DFT results

- Ti2TaCu [I4/mmm]: PET-OMat-S (machine-learned potential) average volume per atom 16.2 Å3/atom
- C7H8N2O2 [P-1]: LDA hole effective mass m_h* harmonically averaged over directions 2.307 m_e